Simulation summary

crystal, space group, system, method, result
LiSnAs, "P3m1, No. 156", -, rev-vdW-DF2, elastic constant C33 19.18 GPa; elastic constant C44 5.60 GPa; ν (Hill average) 0.310
RaIn2Br6, "R3, No. 146", -, HSE06+D3(BJ), elastic constant C33 19.55 GPa; elastic constant C44 4.71 GPa; ν (Hill average) 0.352
Y3Co2Ga, "P4/mmm, No. 123", -, hybrid DFT (HSE06), elastic constant C33 131.0 GPa; elastic constant C44 54.02 GPa; maximum local spin moment 1.693 μB; ν (Hill average) 0.193; polycrystalline P-wave velocity 4.850 km s⁻¹; polycrystalline shear wave velocity 2.991 km s⁻¹
Zr2TaAuN, "P4/mmm, No. 123", -, DFT-PBEsol, elastic constant C33 447.6 GPa; elastic constant C44 60.44 GPa; ν (Hill average) 0.318; polycrystalline P-wave velocity 5.096 km s⁻¹; polycrystalline shear wave velocity 2.634 km s⁻¹; Debye characteristic temperature from elastic data 345.5 K
Sn4ZrS9Te, "P3m1, No. 156", -, HSE06+D3(BJ), elastic constant C33 42.66 GPa; elastic constant C44 13.04 GPa; ν (Hill average) 0.252
Cs2SrPbBi2, "P-4m2, No. 115", -, HSE12, elastic constant C33 20.20 GPa; elastic constant C44 3.28 GPa; ν (Hill average) 0.365; polycrystalline P-wave velocity 1.944 km s⁻¹; polycrystalline shear wave velocity 0.897 km s⁻¹; Debye characteristic temperature from elastic data 82.85 K
InGa4AsSb4, "R3m, No. 160", -, DFT-PBEsol, elastic constant C33 104.8 GPa; elastic constant C44 25.75 GPa; ν (Hill average) 0.268; Vickers hardness (empirical model) 4.255 GPa; polycrystalline P-wave velocity 3.998 km s⁻¹; polycrystalline shear wave velocity 2.251 km s⁻¹
CaS2O6, "R3, No. 146", -, HSE06+D3(BJ), elastic constant C33 20.68 GPa; elastic constant C44 1.86 GPa; ν (Hill average) 0.314
CaMg3Ge8, R-3m, -, DFT-PBEsol, elastic constant C33 86.34 GPa; elastic constant C44 23.64 GPa; ν (Hill average) 0.273; polycrystalline P-wave velocity 4.579 km s⁻¹; polycrystalline shear wave velocity 2.557 km s⁻¹; Debye characteristic temperature from elastic data 305.4 K
TiAlB4, "P6/mmm, No. 191", 1 + 1 superlattice, DFT-PBEsol, "elastic constant C33 415.8 GPa; elastic constant C44 82.74 GPa; direction-averaged Drude plasma frequency 5.252 eV; ħω_p,ab 5.045 eV; intraband plasma frequency ωp (E ∥ c) 5.642 eV; ⟨ρλ⟩ (orientational average) 10.67 10⁻¹⁶ Ω m²"
YCu4Zn2, "I4/mmm, No. 139", -, hybrid DFT (HSE06), elastic constant C33 180.4 GPa; elastic constant C44 25.57 GPa; ν (Hill average) 0.337; polycrystalline P-wave velocity 4.371 km s⁻¹; polycrystalline shear wave velocity 2.169 km s⁻¹; Debye characteristic temperature from elastic data 293.7 K
Ga2AlB2N5, R3m, -, DFT-PBEsol, elastic constant C33 609.5 GPa; elastic constant C44 107.1 GPa; ν (Hill average) 0.298; Vickers hardness (empirical model) 16.48 GPa; polycrystalline P-wave velocity 8.911 km s⁻¹; polycrystalline shear wave velocity 4.777 km s⁻¹
Sc3Pd2Cu, P4/mmm, -, HSE03, elastic constant C33 172.8 GPa; elastic constant C44 44.77 GPa; ν (Hill average) 0.300; polycrystalline P-wave velocity 5.173 km s⁻¹; polycrystalline shear wave velocity 2.766 km s⁻¹; Debye characteristic temperature from elastic data 351.9 K
PbCd3Se4, "I-42m, No. 121", -, DFT-PBEsol, elastic constant C33 53.48 GPa; elastic constant C44 4.54 GPa; ν (Hill average) 0.439; polycrystalline P-wave velocity 3.049 km s⁻¹; polycrystalline shear wave velocity 1.007 km s⁻¹; Debye characteristic temperature from elastic data 109.1 K
MnAl2Si, P63/mmc, -, hybrid DFT (HSE06), elastic constant C33 270.8 GPa; elastic constant C44 90.04 GPa; ν (Hill average) 0.250; polycrystalline P-wave velocity 8.212 km s⁻¹; polycrystalline shear wave velocity 4.744 km s⁻¹; Debye characteristic temperature from elastic data 660.7 K
Mg2RhAu4, I4/mmm, -, DFT-PBEsol, elastic constant C33 154.8 GPa; elastic constant C44 62.30 GPa; ν (Hill average) 0.312; polycrystalline P-wave velocity 3.971 km s⁻¹; polycrystalline shear wave velocity 2.078 km s⁻¹; Debye characteristic temperature from elastic data 265.5 K
Ti2Rh4Ni2B, "I4/mmm, No. 139", -, DFT-PBEsol, elastic constant C33 344.5 GPa; elastic constant C44 93.67 GPa; ν (Hill average) 0.323; polycrystalline P-wave velocity 6.280 km s⁻¹; polycrystalline shear wave velocity 3.210 km s⁻¹; Debye characteristic temperature from elastic data 462.1 K
TaAs2, "P6_422, No. 181", -, DFT (r2SCAN), elastic constant C33 184.0 GPa; elastic constant C44 28.95 GPa; ν (Hill average) 0.357; polycrystalline P-wave velocity 4.504 km s⁻¹; polycrystalline shear wave velocity 2.125 km s⁻¹; Debye characteristic temperature from elastic data 278.3 K
BaHfN2, "P4/nmm, No. 129", -, DFT-PBEsol, elastic constant C33 140.9 GPa; elastic constant C44 33.78 GPa; ν (Hill average) 0.334; polycrystalline P-wave velocity 4.592 km s⁻¹; polycrystalline shear wave velocity 2.291 km s⁻¹; Debye characteristic temperature from elastic data 295.0 K
Zn5S4Te, "I-4, No. 82", -, DFT-PBEsol, elastic constant C33 97.70 GPa; elastic constant C44 44.07 GPa; ν (Hill average) 0.305; polycrystalline P-wave velocity 4.941 km s⁻¹; polycrystalline shear wave velocity 2.619 km s⁻¹; Debye characteristic temperature from elastic data 317.3 K
CaCu2Sn, "R-3m, No. 166", -, hybrid DFT (HSE06), elastic constant C33 53.61 GPa; elastic constant C44 18.65 GPa; ν (Hill average) 0.259; polycrystalline P-wave velocity 3.973 km s⁻¹; polycrystalline shear wave velocity 2.265 km s⁻¹; Debye characteristic temperature from elastic data 271.0 K
Ca2In2S5, "P-3m1, No. 164", -, vdW-DF2, elastic constant C33 46.99 GPa; elastic constant C44 10.57 GPa; ν (Hill average) 0.297
Ca2La4Hf2ON, "I4/mmm, No. 139", -, DFT-PBEsol, elastic constant C33 99.53 GPa; elastic constant C44 39.45 GPa; ν (Hill average) 0.270; polycrystalline P-wave velocity 3.911 km s⁻¹; polycrystalline shear wave velocity 2.194 km s⁻¹; Debye characteristic temperature from elastic data 251.1 K
Li2BaCaSb2, "P-3m1, No. 164", -, DFT (LDA), elastic constant C33 68.24 GPa; elastic constant C44 33.32 GPa; ν (Hill average) 0.187; polycrystalline P-wave velocity 4.215 km s⁻¹; polycrystalline shear wave velocity 2.617 km s⁻¹; Debye characteristic temperature from elastic data 290.4 K